{"compound": "ZB indium phosphide", "system": "H-vacancy pair (H_{i}–V_{In}), charge -1, spin 1/2, about Cs symmetry, nucleus: P with 3 In at 2.56 Å, with the most spin", "method": "r²SCAN on HSE06 geometries", "remark": "the isotropic part lacks core polarization", "isotropic ³¹P hyperfine coupling a [MHz]": 351, "axial ³¹P hyperfine coupling b (A∥ = a + 2b) [MHz]": 221}
{"compound": "zinc-blende GaP", "space_group": "F-43m", "system": "S on P's site next to a vacancy of Ga, charge -1, spin 1/2, about Cs symmetry, nucleus: P with 4 Ga at 2.36 to 2.38 Å, 3.95 Å from the atom with the most spin, mean of 2 alike", "method": "PBEsol on HSE06 geometries", "remark": "the isotropic part lacks core polarization; in a test radical the isotropic part was over 25% off the all-electron value", "isotropic ³¹P hyperfine coupling a [MHz]": 17.4, "axial ³¹P hyperfine coupling b (A∥ = a + 2b) [MHz]": 10.2}